First-principles data

Crystal; System; Theory; Remark; Result
clean Al(111) surface after addition of 7.3 H/nm²; recoil ejection of AlH from the surface, kick along the outward normal to the group AlH as a whole, which has 2 Al-Al and 3 Al-H bonds to the surface and whose Al lies 1.58 Å below the highest atom, 0.83 nm² cell at 0 K, one trajectory after a recoil of 3.967 eV, the departing fragment being the kicked atoms with any ligands that hung on them, less any that have broken away; r²SCAN molecular dynamics; the fragment may still share charge with the slab where its flight was stopped; "KE_⊥ of the departing fragment at 10.15 fs 3.24 eV; KE_⊥ of the departing fragment at 21.87 fs 2.13 eV; KE_⊥ of the departing fragment at 37.5 fs 1.23 eV; KE_⊥ of the departing fragment at 55.28 fs 1.26 eV; KE_⊥ of the departing fragment at 72.87 fs 0.66 eV"
reconstructed clean monoclinic HfO2(001) in which each replaced O then gave way to 2 F, at 11.4 per nm²; recoil ejection of HfF from the surface, kick along the outward normal to the group HfF as a whole with ligands that it shared with its neighbours, which has 3 Hf-O, 3 Hf-F and 1 F-Hf bonds to the surface and whose Hf lies 1.41 Å below the highest atom, 1.06 nm² cell at 0 K, one trajectory after a recoil of 22.13 eV, the departing fragment being the kicked atoms with any ligands that hung on them, less any that have broken away; r²SCAN molecular dynamics; may be off, as the trajectory didn't conserve energy well; "KE_⊥ of the departing fragment at 12.87 fs 19.25 eV; KE_⊥ of the departing fragment at 23.47 fs 15.69 eV; KE_⊥ of the departing fragment at 37.64 fs 12.16 eV; KE_⊥ of the departing fragment at 53.61 fs 8.75 eV; KE_⊥ of the departing fragment at 71.78 fs 6.05 eV; KE_⊥ of the departing fragment at 92.08 fs 4.97 eV"
single-layer MoS2 in which S has been replaced by Cl at a density of 2.9 per square nanometre; recoil ejection of MoCl from the surface, kick along the outward normal to the group MoCl as a whole with ligands that it shared with its neighbours, which has 4 Mo-S, 1 Mo-Cl and 2 Cl-Mo bonds to the surface and whose Mo lies 1.90 Å below the highest atom, 1.40 nm² cell at 0 K, one trajectory after a recoil of 14.76 eV, the departing fragment being the kicked atoms with any ligands that hung on them, less any that have broken away; r²SCAN molecular dynamics; -; "KE_⊥ of the departing fragment at 125.67 fs 2.53 eV; KE_⊥ of the departing fragment at 151.87 fs 1.87 eV; KE_⊥ of the departing fragment at 183.35 fs 1.26 eV; KE_⊥ of the departing fragment at 230.36 fs 0.41 eV; KE_⊥ of the departing fragment at 287.92 fs 0.60 eV; KE_⊥ of the departing fragment at 351.61 fs 0.42 eV"
α-cristobalite SiO2(101) with 4.9 single silanols per nm², then modified (added HF: 4.9 per nm²); recoil ejection of F from the surface, kick along the outward normal to the F atom, which has no covalent bonds to the surface and lies 1.97 Å below the highest atom, 1.63 nm² cell at 0 K, one trajectory after a recoil of 3.608 eV, the departing fragment being the kicked atoms with any ligands that hung on them, less any that have broken away; r²SCAN molecular dynamics; may be off, as the trajectory didn't conserve energy well; "KE_⊥ of the departing fragment at 8.79 fs 2.38 eV; KE_⊥ of the departing fragment at 23.79 fs 0.86 eV; KE_⊥ of the departing fragment at 39.16 fs 1.22 eV; KE_⊥ of the departing fragment at 53.6 fs 1.06 eV; KE_⊥ of the departing fragment at 68.94 fs 1.08 eV; KE_⊥ of the departing fragment at 84.17 fs 1.07 eV"
amorphous InGaZnO4 with 2 F substituted for each O at 7.7 per nm², from the bare surface; recoil ejection of ZnF from the surface, kick along the outward normal to the group ZnF as a whole with ligands that it shared with its neighbours, which has 1 Zn-O, 3 Zn-F and 1 F-Ga bonds to the surface and whose Zn lies 1.01 Å below the highest atom, 1.16 nm² cell at 0 K, one trajectory after a recoil of 7.113 eV, the departing fragment being the kicked atoms with any ligands that hung on them, less any that have broken away; r²SCAN molecular dynamics; "may be off, as the trajectory didn't conserve energy well; a learned potential made the glass"; "KE_⊥ of the departing fragment at 147.83 fs 0.76 eV; KE_⊥ of the departing fragment at 188.89 fs 0.65 eV; KE_⊥ of the departing fragment at 227.89 fs 0.86 eV"